HfTiNb2O6N2 in No. 2 was studied in DD-RSH-CAM with spin-orbit coupling, where its calculated band-gap energy equals 3.6 eV.
Within r²SCANh, Sn4GeSbI in No. 119 is found to have a volume per atom of 34 Å3/atom.
ZnSb2 in No. 14 was studied in r2SCAN, where its ρ equals 5.51 g/cm^3, its energy relative to competing phases equals -47 meV atom⁻¹ and its crystal binding energy relative to isolated atoms equals 2.28 eV atom⁻¹.
Within r²SCAN+rVV10, quasi-harmonic to first order, SbICl2 in No. 62 is found to have an average linear CTE at room temperature (r2SCAN) of 54.4 10⁻⁶/K, an average Grüneisen parameter at room temperature (r2SCAN) of 1.27 and an isochoric temperature derivative of pressure at room temperature from r2SCAN of 1.53 MPa/K.